Calculated properties

Na10Cu6MgO12 (space group Cm) / r²SCAN+U (remark: the magnetic order is undecided) / magnetic moment per atom 0.21 μB per atom
Al4Co2Mn (space group R-3m) / r2SCAN / volume 13.2 Å³ per atom
Sr3O2 (space group P4/nmm) / r2SCAN / mass per unit volume 4.18 g/cm^3 / formation energy with respect to competing phases 34 meV/atom / cohesive energy 4.56 eV/atom / density of states at the Fermi energy 0.04 per eV per atom
AlFeSb (space group F-43m) / r²SCAN+rVV10 / ΔE_f 0.05 eV/atom
SrTiSi4N7 (space group P63mc) / r2SCAN / maximum on-site magnetic moment 0.69 μ_B / μ_0M_s 0.08 T / energy advantage of parallel spin alignment over the best alternative arrangement 3 meV per magnetic atom
SrCa3Cr4O8 (space group Pmm2) / derived from the RPA on the spins' coupling (on r²SCAN+U's orbitals) / RPA stabilisation of the most favourable antiparallel state with respect to the ferromagnet 245 meV per magnetic atom
BaPb2MgCd4O8 (space group I4/mmm), (110) surface / r2SCAN / E_surf 0.25 J/m^2
CrNiSi2 (space group P21) / r2SCAN / mass per unit volume 5.91 g/cm^3 / formation energy with respect to competing phases 127 meV/atom / cohesive energy 4.62 eV/atom / density of states at the Fermi energy 0.48 per eV per atom
Ga2GeO5 (space group P-1), no spin / r2SCAN / ΔE_f -1.87 eV/atom
SnPdFeGeS4 (space group P63mc) / r²SCAN+rVV10 / magnetic moment per atom 0.00 μB per atom
BeSr2Ba2O5 (space group P21/m) / r2SCAN / theoretical energy gap 2.40 eV
NbO2 (space group P21), no spin / r2SCAN / mass per unit volume 5.82 g/cm^3 / cohesive energy 6.78 eV/atom [experimental value: NbO2 (tetragonal, I41/a): density = 5.9 g/cm³ (theoretical density), cohesive energy = 6.9272 eV per atom (0 K)]
PrZn3MnN4 (space group P1) / r2SCAN / volume 12.4 Å³ per atom
high-pressure monoclinic niobium trisulfide / r²SCAN+rVV10 / mass per unit volume 4.24 g/cm^3 / formation energy with respect to competing phases 46 meV/atom / cohesive energy 4.93 eV/atom / density of states at the Fermi energy 0.09 per eV per atom [experimental value: NbS3 (distorted ZrSe3 type, P-1): density = 4.143 g/cm³]
MgCoTe3 (space group P21) / r²SCAN+rVV10 / ΔE_f -0.48 eV/atom
MgMn2Rh2P4 (space group P21/m) / r²SCAN+rVV10 / maximum on-site magnetic moment 2.98 μ_B / μ_0M_s 0.00 T / Fermi-level spin polarization magnitude 0.00 % / energy advantage of parallel spin alignment over the best alternative arrangement -113.7 meV per magnetic atom
GaMn4Ge (space group P-6m2) / r2SCAN / volume 14.4 Å³ per atom
PdBi2B8N8 (space group R-3m) / vdW-DF3-opt2 / ΔE_f -1.11 eV/atom
GaMn2ZrGe (space group I4mm) / r2SCAN / stabilisation energy of non-collinear magnetic order with respect to the lowest-energy collinear order 27.1 meV per magnetic atom / energy gain of noncollinear order at fixed geometry 30.9 meV per magnetic atom / energy gain of noncoplanar order over the lowest coplanar or collinear state 0.0 meV per magnetic atom / energy lowering from the trial's own spin structure to the most stable one found, whether collinear or non-collinear 39.3 meV per magnetic atom / angle between the nearest non-collinear spins 92 deg / net moment per magnetic atom from an unconstrained noncollinear calculation 1.90 μ_B
MnLa2BaO6 (space group Cmc21) / r²SCAN+U / mass per unit volume 6.03 g/cm^3 / formation energy with respect to competing phases 130 meV/atom
Mo2NdO7 (space group Pnma) / r2SCAN (remark: 4f moments left out) / magnetic moment per atom 0.00 μB per atom
Cu2LaSb2 (space group P4/nmm), spin polarization neglected / r²SCAN+rVV10 / ΔE_f -0.58 eV/atom
Ir2AlMgCa3NaO12 (space group I41/a) / r2SCAN / stabilisation energy of non-collinear magnetic order with respect to the lowest-energy collinear order 3.5 meV per magnetic atom / energy gain of noncollinear order at fixed geometry 3.9 meV per magnetic atom / energy gain of noncoplanar order over the lowest coplanar or collinear state 0.0 meV per magnetic atom / energy lowering from the trial's own spin structure to the most stable one found, whether collinear or non-collinear 31.7 meV per magnetic atom / angle between the nearest non-collinear spins 142 deg / net moment per magnetic atom from an unconstrained noncollinear calculation 0.33 μ_B
ZrAl3-type TlPd3 / r2SCAN / ΔE_f -0.25 eV/atom
Cu3PdO4 (space group Pmmm) / r²SCAN+U / theoretical smallest direct gap 1.29 eV
PdLa2SiO6 (space group C2/m) / r2SCAN / ΔE_f -2.90 eV/atom
BeMn6Nb6Si3BP (space group P3), double counting: fixed, bands: pbesol, kelvin: 600 / PBEsol+DMFT at 600 K with a fixed double counting / magnetic-ion character at the poorer band edge in DMFT, set to 0 if gapless or if a wide band determines the gap 0.00 %
VNbO4F2 (space group P1) / r²SCAN+rVV10 / volume 12.4 Å³ per atom
Pb2TiO6 (space group Pbcn) / r²SCAN+rVV10 / theoretical energy gap 1.13 eV
ordered In0.5Ga1.5S3 (space group Pc) / r²SCAN+rVV10 / theoretical smallest direct gap 1.29 eV
BiMg2Se3F (space group P-1) / r²SCAN+rVV10 / ΔE_f -1.56 eV/atom
ZnBe3Mn12Nb8 (space group P2/m) / PBEsol / mass per unit volume 8.28 g/cm^3 / formation energy with respect to competing phases 18 meV/atom / density of states at the Fermi energy 1.12 per eV per atom